formula & system & functional & remark & shift on doping of the fourth-lowest level into which the conduction band edge splits (majority spin) [eV] & spectral weight of the fourth-lowest level into which the conduction band edge splits (majority spin) [%] \\
\hline
2H-WSe2 (P63/mmc) with F on 6.25% of the Se sites (2.0×10²¹ cm⁻³) & bulk layered crystal, periodic array of neutral dopants, at the undoped r2SCAN+rVV10 lattice, site symmetry m, no spin-orbit coupling & TASK on r²SCAN+rVV10 geometries & not checked against measurements; another form is close in energy, and other methods may prefer it & 0.217 & 19 \\